amorphous SiO2 with 4.1 OH per nm², reaction [CH3O3S]* + Ru(tmm)(CO)3 → [CH3O3S]Ru(tmm)(CO)2* + CO (Ru(tmm)(CO)3 = tricarbonyl(trimethylenemethane)ruthenium) at a full inhibitor layer of methanesulfonic acid (bound by MeSO3H + OH* → CH3SO3* + H2O; 3.4 per nm²), less one molecule per cell,, 1.45 nm² cell by HSE06-D3(BJ)//r²SCAN+rVV10 (remark: not checked against measurements; one patch of a glass that a learned potential made; the slab has a lower form) => reaction energy (from the separated reactants to the adsorbed products) 0.77 eV, reaction energy (from the separated reactants to the separated products) 1.08 eV
amorphous Ga2O3, O atom (bonded to 3 Ga; 3.65 Å from the defect) at an O vacancy (charge 0; the missing O was bonded to 3 Ga; nearest metals Ga at 1.4 Å, Ga at 1.5 Å, Ga at 2.3 Å, Ga at 3.2 Å and Ga at 3.6 Å) by r2SCAN (remark: such values missed their lab check; a learned potential made the glass) => quadrupole coupling C_Q of ¹⁷O 5.56 MHz, field-gradient asymmetry η 0.71